Simulation summary

## baddeleyite-type HfO2, W(Hf)–La(Hf) pair, charge -2, spin 3/2, about C1 symmetry, nucleus: O with 3 Hf at 2.03 to 2.13 Å, 2.86 Å from the atom with the most spin
HSE06 results
isotropic hyperfine parameter a for ¹⁷O: -7.46 MHz
¹⁷O anisotropic HFCC A_aniso (A∥ = A_iso + 2A_aniso): -1.34 MHz
¹⁷O CQ: 2.43 MHz
EFG asymmetry (Vxx − Vyy)/Vzz: 0.28
net unpaired spin inside the atomic Voronoi polyhedron: 0.039 electrons
site-projected net spin of s character (PAW sphere): 0.002 electrons

## reaction SiH3N(CH3)2* → N(CH3)2* + SiH3* on Si-terminated IrSi(011) (axes b < a < c) precovered with 3.8 N(CH3)2 per nm², surface cell area 1.57 nm²
r2SCAN+rVV10//rev-vdW-DF2 results
remark: the same calculation in rev-vdW-DF2 missed its lab check on clean surfaces' barriers; the layer rearranges into a higher form than its reference, and a lower one may exist; only an estimate, as no saddle converged; the clean surface's value is doubtful
transition-state destabilisation relative to the clean surface, both energies referenced to the gas (positive = less stable): 0.85 eV

## a-In–Ga–Zn–O with cation ratio In:Ga:Zn = 1:1:2, O atom (bonded to 1 In, 1 Ga and 1 Zn; 3.72 Å from the defect) at interstitial H (charge +1; as a hydroxyl; nearest metals Zn at 2.4 Å, Zn at 2.4 Å, Zn at 2.5 Å, In at 2.7 Å and Zn at 2.8 Å)
LAK on r2SCAN geometries results
remark: such values missed their lab check; a learned potential made the glass; includes a lasting rearrangement of the glass
¹⁷O quadrupolar coupling constant C_Q: 4.42 MHz

## bilayer with ZrS2 below and HfSSe above, AbC AcB stacking, HfSSe layered Se-Hf-S from the bottom, stacking notation starts at the bottom, capitals mark anions, common in-plane lattice imposed on the layers
optB86b-vdW results
remark: not checked against measurements
potential step (top vacuum minus bottom vacuum): 97.5 mV
interlayer shear frequency ωS in the rigid-layer model: 15.4 cm⁻¹
interlayer breathing mode frequency in the rigid-layer approximation: 34.9 cm⁻¹

## interstitial oxygen near the interface between amorphous HfO2 and the underlying amorphous InGaZnO4, 1.1 Å into the amorphous HfO2 from interface 2, bonded to 1 Hf + 1 O + 1 Zn at charge +2, bonded to 3 Hf at charge -2
r2SCAN results
remark: one site in one model; shallow levels aren't counted; its depth differs with its charge
thermodynamically stable charge state with EF at the valence band maximum of amorphous InGaZnO4: 1 e
thermodynamically stable charge state for EF at the a-InGaZnO4 CBM: -2 e

## Ge(100)-(2×1) with two H atoms per dimer, one at each end, F atom (bonded to Ge of the surface) of reacted NF3 (split into F2N (on Ge) and F (on Ge)), surface coverage 0.78 nm⁻²
HSE06 ΔSCF on r2SCAN+rVV10 geometries results
remark: not checked against measurements; other products may be lower
F 1s core-level shift (CLS) from the line of F bound to N in gas-phase NF3: -6.06 eV

## bare α-Al2O3(0001), etch step *AlF2 + HF(g) → *AlF2-F + H (on 1 O), where F is shared with Al (HF splitting its H-F bond; once the site has reacted with 2 HF), 1.37 nm² cell
r2SCAN+rVV10 results
remark: not checked against measurements
reaction energy referenced to the separated reactants: -3.48 eV

## O vacancy with added 2 H near the interface of amorphous Al2O3 on ZnO(11-20), 0.5 Å into the a-Al2O3 from interface 1
HSE06 results
remark: one site in one model; a lower structure may be missing; not checked against measurements
total binding energy with respect to 2 isolated H atoms (positive = stable), with the charge state held at +2: 5.21 eV
energy released on binding 2 free H atoms, EF at mid-gap of ZnO: 5.21 eV
binding energy relative to 2 free H atoms (positive if bound), Fermi level at the CBM of ZnO: 5.21 eV